PbFI, sheet, in-plane strain εxx = εyy = +1.5%; HSE06; electron affinity 4.13 eV
orthorhombic InGaAlP3(010) surface (Imm2), 7.9 Å thin film; r2SCAN; electron affinity 4.08 eV